{"compound": "MnNiP", "space_group": "No. 189", "method": "GGA-PBE", "density of states within about 0.4 eV of the Fermi energy [states/eV per atom]": 0.647, "spin polarization near the Fermi level [%]": -45.15, "largest atomic spin magnetic moment [μB]": 2.308}